First-principles data

Calculations on ordered MgPbP0.5As1.5 (C2) with r2SCAN meta-GGA yield a formation energy from the elements of -0.26 eV/atom.
With BEEF-vdW, we obtain for ScAgAu (I4mm) an average volume per atom of 19.3 Å³/atom.
With DFT-LDA, we obtain for SbGaSO6 (P312) an ε∞ (isotropic average) of 5.830 and an isotropically averaged refractive index n(λ → ∞) of 2.415.
With DFT (PBEsol), we obtain for monoclinic Ga2S3 (Cc) a lowest zone-center optical phonon frequency (negative if imaginary) of 67.88 cm-1, an ε∞ (isotropic average) of 6.292 and an isotropically averaged refractive index n(λ → ∞) of 2.508. Experiment gives Ga2S3 (γ, F-43m) an electronic permittivity of 5.8 (298 K, infrared reflectivity).
With DFT (PBEsol), we obtain for CsCd4P2As (P4/mmm) an average volume per atom of 25.8 Å³/atom.
With HSE06 hybrid DFT, we obtain for TaSi4C5 (P3m1) (remark: without LO-TO splitting) an ω_max(Γ) of 904 cm-1.
With PBE0, we obtain for MoO3 (P-421m) a highest zone-center phonon frequency of the computed cell of 1055 cm-1.
With r2SCANh, we obtain for Sr2OIBr (Ima2) (biaxial ε∥ = -0.75%, (100) plane) a calculated energy band gap of 4.83 eV.
Calculations on ReFe2Ni (P4/mmm) (pressure: 2.5 GPa) with DFT (PBEsol) (remark: doubtful: it relaxed to a cell whose proportions differ from the given one's by over 8%) yield an electronic density of states near the Fermi level (within about 0.2 eV) of 0.996 states/eV per atom, a mean Fermi velocity ⟨vF⟩ of 2.643 10⁵ m/s, a spin polarisation in the vicinity of the Fermi level of 15.53 % and a maximum spin magnetic moment on a single atom of 0.612 μ_B.
With DFT (PBEsol), we obtain for Mg4Te3Se (P63mc) a highest zone-center phonon frequency of the computed cell of 284.5 cm-1 and a ΔE_mix vs. P63mc MgTe and P63mc MgSe of 7.299 meV atom⁻¹.
Calculations on geikielite (MgTiO3) (-3.6% strain along [1-100], no Poisson relaxation) with DFT (PBEsol) yield a lowest zone-center optical phonon frequency (negative if imaginary) of 227.6 cm-1, an ε∞ (isotropic average) of 4.746 and an isotropically averaged refractive index n(λ → ∞) of 2.179. Experiment gives unstrained MgTiO3 (geikielite (hexagonal), R-3) a refractive index of 2.19 (mean index).
With r2SCAN meta-GGA, we obtain for AcInTe2 (P2_1/m) an a-axis length of 6.603 Å, a lattice parameter b of 4.835 Å, a lattice parameter c of 9.158 Å, a crystal density of 7.223 g/cm^3, an avg. NN distance rNN of 3.125 Å and an angle between the a and c axes of the conventional cell of 110.1 deg.
With DFT-LDA, we obtain for ZnPtH6 (R-3) an electronic density of states near the Fermi level (within about 0.2 eV) of 0.052 states/eV per atom.
With EAM (force field), we obtain for Heusler TiCu2Al (biaxial ε∥ = -0.8%, (001) plane) (remark: without LO-TO splitting) an ω_max(Γ) of 246 cm-1.
With r2SCAN+rVV10, we obtain for W2SnS4Se2 (P3m1) an average volume per atom of 20.4 Å³/atom.
With r2SCAN+SOC, we obtain for ZrAgIn (Cmcm) a calculated energy band gap of 0.00 eV.